Calculated properties

r2SCAN+rVV10 run on alpha-cristobalite SiO₂ (101) surface carrying 4.9 × 10¹⁴ single silanols/cm², band of the antisymmetric C-H stretch of CH3 bonded to N (the higher in wavenumber of 2 such; 10 modes per cell) at the reacting site after the step Al-O-H* + Hf(NMe2)4 → Al-O-Hf(NMe2)3* + HNMe2 (earlier: AlMe3 monomer binds at O-H and loses Me as CH4, then H2O replaces the grafted group's Me with OH, releasing CH4 (twice)), cell covering 1.6 square nanometres (remark: not checked against measurements; the product may have lower forms) finished: infrared intensity per cell for polarization perpendicular to the surface = 110 km/mol